{"compound": "SrZrP2O8", "space_group": "P-1", "system": "H substituting for O (site 7 of 8), 1 in 32", "method": "r²SCAN+D3(BJ)-ATM", "remark": "doubtful: it includes the strain energy of another functional's geometry", "energy of substitution [eV]": 6.45}
{"compound": "perovskite LuGaO3", "space_group": "Pnma", "system": "(100) surface, 5.5 Å film", "method": "hybrid DFT (HSE06)", "calculated minimum direct band gap [eV]": 3.984}
{"compound": "LiCoO2", "space_group": "P63/mmc", "method": "N12", "calculated E_gap [eV]": 1.13}
{"compound": "Ba2MgH6", "space_group": "Fm-3m, no. 225", "method": "hybrid DFT (HSE06)", "calculated minimum direct band gap [eV]": 3.361}
{"compound": "2H-YCuO2", "space_group": "P6_3/mmc, no. 194", "system": "copper-site cadmium, 1 in every 8 substituted", "method": "DFT (r2SCAN)", "energy of substitution [eV]": 1.37}
{"compound": "Pt2Cu3Al4", "space_group": "P2/m, no. 10", "system": "neutral interstitial boron atom, supercell of 36 atoms", "method": "DFT (r2SCAN)", "displacement d_max of the most displaced host atom [Å]": 0.282}
{"compound": "Sr4Sb2N", "system": "(100)-oriented film, around 10 Å in thickness, indices relative to the ordered structure's axes", "method": "DFT (PBEsol)", "mean density of states in a window of roughly ±0.2 eV centred on E_F [states/eV per atom]": 1.077}
{"compound": "Ge2Si13C", "space_group": "Cm, no. 8", "system": "neutral vacancy on the silicon sublattice (site 6 of 13), supercell of 32 atoms", "method": "hybrid DFT (HSE06)", "mean density of states in a window of roughly ±0.4 eV centred on E_F [states/eV per atom]": 0.131}